| Crystal | Theory | Remark | Result |
|---|---|---|---|
| I4/mcm Co2B(211) on Pm-3m LuMg(100) | r²SCAN+rVV10 | - | work of separation 3.93 J/m²; shortest distance across 2.52 Å; contact potential 1.71 eV |
| hexagonal TiB<sub>2</sub>(10-12) deposited on cubic CrN(100) | r²SCAN+rVV10 | this method failed a lab check: work of separation | work of separation 3.64 J/m² |
| Ia-3 Lu2O3(100) on I-42m NiSi3P4(100) | r²SCAN+rVV10 | - | work of separation 1.53 J/m²; shortest distance across 1.62 Å; interface dipole -0.55 eV |
| hexagonal WN(10-10) deposited on cubic Bi<sub>12</sub>SiO<sub>20</sub>(110) | r²SCAN+rVV10 | this method failed a lab check: work of separation | work of separation 0.42 J/m² |
| Pnma HfSi(210) on P63/mmc Sr(0001) | r²SCAN+rVV10 | - | work of separation 1.52 J/m²; shortest distance across 2.97 Å; contact potential 1.38 eV |
| tetragonal CdZnTe<sub>2</sub>(112) [zincblende (110)] deposited on cubic ZnTe(110) | r²SCAN+rVV10 | - | work of separation 0.84 J/m²; shortest distance across 2.62 Å; interface dipole -0.01 eV |
| Pnma Ir3Si4(100) on I4/mmm TaNi2(110) | r²SCAN+rVV10 | - | work of separation 4.31 J/m²; shortest distance across 2.16 Å; contact potential 0.02 eV |
| C2/m Ni3Sn4(001) on Fm-3m TbTe(100) | r²SCAN+rVV10 | - | work of separation 1.42 J/m²; shortest distance across 2.62 Å; contact potential 1.08 eV |
| cubic ScAl<sub>3</sub>(110) deposited on orthorhombic CoB(210) | r²SCAN+rVV10 | - | work of separation 3.15 J/m²; shortest distance across 2.29 Å; contact potential -1.85 eV |
| cubic NdMg<sub>2</sub>(100) deposited on orthorhombic Ta<sub>5</sub>B<sub>6</sub>(111) | r²SCAN+rVV10 | - | work of separation 2.72 J/m²; shortest distance across 2.39 Å; contact potential -1.38 eV |
| tetragonal TaTe<sub>4</sub>(100) deposited on orthorhombic YCuS<sub>2</sub>(100) | r²SCAN+rVV10 | this method failed a lab check: work of separation | work of separation 0.46 J/m² |
| hexagonal Ti<sub>3</sub>Al(0001) deposited on cubic ScRh<sub>3</sub>(111) | r²SCAN+rVV10 | - | work of separation 5.27 J/m²; shortest distance across 2.49 Å; contact potential 0.13 eV |
| Fm-3m Th(100) on Fm-3m YSe(100) | r²SCAN+rVV10 | - | work of separation 1.33 J/m²; shortest distance across 2.99 Å; contact potential 0.70 eV |
| trigonal BaZnO<sub>2</sub>(10-10) deposited on tetragonal MgH<sub>2</sub>(100) | r²SCAN+rVV10 | - | work of separation 1.29 J/m²; shortest distance across 1.66 Å; interface dipole -0.72 eV |
| orthorhombic CaNb<sub>2</sub>O<sub>4</sub>(011) deposited on monoclinic HfO<sub>2</sub>(10-1) | r²SCAN+rVV10 | - | work of separation 2.80 J/m²; shortest distance across 1.96 Å; interface dipole 0.31 eV |
| orthorhombic Ag<sub>2</sub>BaSnS<sub>4</sub>(010) deposited on orthorhombic La<sub>4</sub>O<sub>4</sub>Se<sub>3</sub>(100) | r²SCAN+rVV10 | - | work of separation 0.38 J/m²; shortest distance across 2.61 Å; interface dipole 1.22 eV |